1. zinc-blende ZnS: r2SCAN meta-GGA κph,a (300 K, r2SCAN BTE) 36.06 W m⁻¹ K⁻¹, BTE-calculated b-direction phonon thermal conductivity κph at 300 K in r2SCAN 36.06 W m⁻¹ K⁻¹, κL along c at 300 K (r2SCAN-BTE) 36.06 W m⁻¹ K⁻¹, MFP below which phonons contribute 50% of κ_lat at 300 K (r²SCAN, BTE) 289.8 nm, average LTC at 300 K excluding isotope scattering, from r2SCAN Boltzmann transport calculations 40.66 W m⁻¹ K⁻¹, 4ph share of heat-carrying phonon scattering at T = 300 K in r2SCAN 18.5 % [experimental value: thermal conductivity = 27 W/(m K) (cubic, single crystal, undoped), thermal conductivity = 26.4 W/(m K) (zincblende, 273 K, mineral)]
2. AgMg2InTe4 (I-42m, #121): r2SCAN+rVV10 κph,a (300 K, r2SCAN BTE) 2.53 W m⁻¹ K⁻¹, BTE-calculated b-direction phonon thermal conductivity κph at 300 K in r2SCAN 2.53 W m⁻¹ K⁻¹, κL along c at 300 K (r2SCAN-BTE) 2.37 W m⁻¹ K⁻¹, MFP below which phonons contribute 50% of κ_lat at 300 K (r²SCAN, BTE) 74.9 nm, average LTC at 300 K excluding isotope scattering, from r2SCAN Boltzmann transport calculations 2.50 W m⁻¹ K⁻¹, proportion of heat-carrying phonon scattering due to four-phonon interactions in an r2SCAN BTE calculation at 300 K 29.2 %
3. Li3SbO4 (lithium orthoantimonate) (P2/c, #13): r2SCAN meta-GGA κph,a (300 K, r2SCAN BTE) 3.96 W m⁻¹ K⁻¹, BTE-calculated b-direction phonon thermal conductivity κph at 300 K in r2SCAN 4.21 W m⁻¹ K⁻¹, κL along c at 300 K (r2SCAN-BTE) 5.31 W m⁻¹ K⁻¹, MFP below which phonons contribute 50% of κ_lat at 300 K (r²SCAN, BTE) 37.3 nm, average LTC at 300 K excluding isotope scattering, from r2SCAN Boltzmann transport calculations 4.47 W m⁻¹ K⁻¹, proportion of heat-carrying phonon scattering due to four-phonon interactions in an r2SCAN BTE calculation at 300 K 10.0 %
4. ZnGa2GeN4 (I-42m, #121): r2SCAN meta-GGA κph,a (300 K, r2SCAN BTE) 84.70 W m⁻¹ K⁻¹, BTE-calculated b-direction phonon thermal conductivity κph at 300 K in r2SCAN 84.70 W m⁻¹ K⁻¹, κL along c at 300 K (r2SCAN-BTE) 88.61 W m⁻¹ K⁻¹, MFP below which phonons contribute 50% of κ_lat at 300 K (r²SCAN, BTE) 332.0 nm, average LTC at 300 K excluding isotope scattering, from r2SCAN Boltzmann transport calculations 95.36 W m⁻¹ K⁻¹, proportion of heat-carrying phonon scattering due to four-phonon interactions in an r2SCAN BTE calculation at 300 K 3.3 %
5. Cu4ZrSe4 (I-42m, #121): r2SCAN meta-GGA κph,a (300 K, r2SCAN BTE) 2.11 W m⁻¹ K⁻¹, BTE-calculated b-direction phonon thermal conductivity κph at 300 K in r2SCAN 2.11 W m⁻¹ K⁻¹, κL along c at 300 K (r2SCAN-BTE) 1.60 W m⁻¹ K⁻¹, MFP below which phonons contribute 50% of κ_lat at 300 K (r²SCAN, BTE) 60.5 nm, average LTC at 300 K excluding isotope scattering, from r2SCAN Boltzmann transport calculations 1.95 W m⁻¹ K⁻¹, proportion of heat-carrying phonon scattering due to four-phonon interactions in an r2SCAN BTE calculation at 300 K 9.9 %
6. Cd3Te2S (P3m1, #156): r2SCAN meta-GGA κph,a (300 K, r2SCAN BTE) 3.65 W m⁻¹ K⁻¹, BTE-calculated b-direction phonon thermal conductivity κph at 300 K in r2SCAN 3.65 W m⁻¹ K⁻¹, κL along c at 300 K (r2SCAN-BTE) 3.52 W m⁻¹ K⁻¹, MFP below which phonons contribute 50% of κ_lat at 300 K (r²SCAN, BTE) 115.4 nm, average LTC at 300 K excluding isotope scattering, from r2SCAN Boltzmann transport calculations 3.64 W m⁻¹ K⁻¹, proportion of heat-carrying phonon scattering due to four-phonon interactions in an r2SCAN BTE calculation at 300 K 27.2 %
7. AcN (P63mc): r2SCAN meta-GGA κph,a (300 K, r2SCAN BTE) 23.77 W m⁻¹ K⁻¹, BTE-calculated b-direction phonon thermal conductivity κph at 300 K in r2SCAN 23.77 W m⁻¹ K⁻¹, κL along c at 300 K (r2SCAN-BTE) 31.66 W m⁻¹ K⁻¹, MFP below which phonons contribute 50% of κ_lat at 300 K (r²SCAN, BTE) 62.0 nm, average LTC at 300 K excluding isotope scattering, from r2SCAN Boltzmann transport calculations 26.42 W m⁻¹ K⁻¹, proportion of heat-carrying phonon scattering due to four-phonon interactions in an r2SCAN BTE calculation at 300 K 5.0 %
8. zinc orthosilicate phase II: r2SCAN meta-GGA κph,a (300 K, r2SCAN BTE) 10.36 W m⁻¹ K⁻¹, BTE-calculated b-direction phonon thermal conductivity κph at 300 K in r2SCAN 10.36 W m⁻¹ K⁻¹, κL along c at 300 K (r2SCAN-BTE) 11.18 W m⁻¹ K⁻¹, MFP below which phonons contribute 50% of κ_lat at 300 K (r²SCAN, BTE) 80.3 nm, average LTC at 300 K excluding isotope scattering, from r2SCAN Boltzmann transport calculations 10.89 W m⁻¹ K⁻¹, proportion of heat-carrying phonon scattering due to four-phonon interactions in an r2SCAN BTE calculation at 300 K 6.3 %
9. CsLiZnS2 (I-4m2, #119): r2SCAN+rVV10 κph,a (300 K, r2SCAN BTE) 4.03 W m⁻¹ K⁻¹, BTE-calculated b-direction phonon thermal conductivity κph at 300 K in r2SCAN 4.03 W m⁻¹ K⁻¹, κL along c at 300 K (r2SCAN-BTE) 2.39 W m⁻¹ K⁻¹, MFP below which phonons contribute 50% of κ_lat at 300 K (r²SCAN, BTE) 28.3 nm, average LTC at 300 K excluding isotope scattering, from r2SCAN Boltzmann transport calculations 3.54 W m⁻¹ K⁻¹, proportion of heat-carrying phonon scattering due to four-phonon interactions in an r2SCAN BTE calculation at 300 K 12.5 %
10. Hf2Se3S3 (Pm, #6): r2SCAN+D4 κph,a (300 K, r2SCAN BTE) 6.91 W m⁻¹ K⁻¹, BTE-calculated b-direction phonon thermal conductivity κph at 300 K in r2SCAN 16.48 W m⁻¹ K⁻¹, κL along c at 300 K (r2SCAN-BTE) 0.98 W m⁻¹ K⁻¹, proportion of heat-carrying phonon scattering due to four-phonon interactions in an r2SCAN BTE calculation at 300 K 6.6 %, MFP below which phonons contribute 50% of κ_lat at 300 K (r²SCAN, BTE) 72.8 nm, average LTC at 300 K excluding isotope scattering, from r2SCAN Boltzmann transport calculations 8.21 W m⁻¹ K⁻¹
11. Li2CuSb (F-43m, #216): r2SCAN meta-GGA κph,a (300 K, r2SCAN BTE) 3.88 W m⁻¹ K⁻¹, BTE-calculated b-direction phonon thermal conductivity κph at 300 K in r2SCAN 3.88 W m⁻¹ K⁻¹, κL along c at 300 K (r2SCAN-BTE) 3.88 W m⁻¹ K⁻¹, MFP below which phonons contribute 50% of κ_lat at 300 K (r²SCAN, BTE) 11.2 nm, average LTC at 300 K excluding isotope scattering, from r2SCAN Boltzmann transport calculations 3.93 W m⁻¹ K⁻¹, proportion of heat-carrying phonon scattering due to four-phonon interactions in an r2SCAN BTE calculation at 300 K 25.8 %
12. Ga2BiAs (I-42d, #122): r2SCAN+rVV10 (remark: without scattering by electrons) κph,a (300 K, r2SCAN BTE) 11.42 W m⁻¹ K⁻¹, BTE-calculated b-direction phonon thermal conductivity κph at 300 K in r2SCAN 11.42 W m⁻¹ K⁻¹, κL along c at 300 K (r2SCAN-BTE) 10.38 W m⁻¹ K⁻¹, average LTC at 300 K excluding isotope scattering, from r2SCAN Boltzmann transport calculations 11.12 W m⁻¹ K⁻¹, maximum directional lattice thermal conductivity at 300 K from the Boltzmann transport equation with r2SCAN 11.42 W m⁻¹ K⁻¹
13. Ca5In2As6 (Pbam, #55): r2SCAN+rVV10 κph,a (300 K, r2SCAN BTE) 1.66 W m⁻¹ K⁻¹, BTE-calculated b-direction phonon thermal conductivity κph at 300 K in r2SCAN 1.74 W m⁻¹ K⁻¹, κL along c at 300 K (r2SCAN-BTE) 3.11 W m⁻¹ K⁻¹, MFP below which phonons contribute 50% of κ_lat at 300 K (r²SCAN, BTE) 25.8 nm, average LTC at 300 K excluding isotope scattering, from r2SCAN Boltzmann transport calculations 2.19 W m⁻¹ K⁻¹, proportion of heat-carrying phonon scattering due to four-phonon interactions in an r2SCAN BTE calculation at 300 K 6.2 %
14. orthorhombic calcium metagermanate perovskite: r2SCAN meta-GGA κph,a (300 K, r2SCAN BTE) 8.85 W m⁻¹ K⁻¹, BTE-calculated b-direction phonon thermal conductivity κph at 300 K in r2SCAN 9.24 W m⁻¹ K⁻¹, κL along c at 300 K (r2SCAN-BTE) 8.38 W m⁻¹ K⁻¹, MFP below which phonons contribute 50% of κ_lat at 300 K (r²SCAN, BTE) 31.3 nm, average LTC at 300 K excluding isotope scattering, from r2SCAN Boltzmann transport calculations 8.94 W m⁻¹ K⁻¹, proportion of heat-carrying phonon scattering due to four-phonon interactions in an r2SCAN BTE calculation at 300 K 6.6 %
15. hexagonal cadmium monosulfide: r2SCAN+rVV10 κph,a (300 K, r2SCAN BTE) 10.03 W m⁻¹ K⁻¹, BTE-calculated b-direction phonon thermal conductivity κph at 300 K in r2SCAN 10.03 W m⁻¹ K⁻¹, κL along c at 300 K (r2SCAN-BTE) 10.83 W m⁻¹ K⁻¹, MFP below which phonons contribute 50% of κ_lat at 300 K (r²SCAN, BTE) 80.2 nm, average LTC at 300 K excluding isotope scattering, from r2SCAN Boltzmann transport calculations 10.72 W m⁻¹ K⁻¹, proportion of heat-carrying phonon scattering due to four-phonon interactions in an r2SCAN BTE calculation at 300 K 39.3 % [experimental value: thermal conductivity = 14 W/(m K) (greenockite, in the basal plane), thermal conductivity = 16 W/(m K) (greenockite, along c)]
16. YSbO4 (P-1, #2): r2SCAN meta-GGA κph,a (300 K, r2SCAN BTE) 6.07 W m⁻¹ K⁻¹, BTE-calculated b-direction phonon thermal conductivity κph at 300 K in r2SCAN 6.22 W m⁻¹ K⁻¹, κL along c at 300 K (r2SCAN-BTE) 4.39 W m⁻¹ K⁻¹, MFP below which phonons contribute 50% of κ_lat at 300 K (r²SCAN, BTE) 35.2 nm, average LTC at 300 K excluding isotope scattering, from r2SCAN Boltzmann transport calculations 5.61 W m⁻¹ K⁻¹, proportion of heat-carrying phonon scattering due to four-phonon interactions in an r2SCAN BTE calculation at 300 K 7.8 %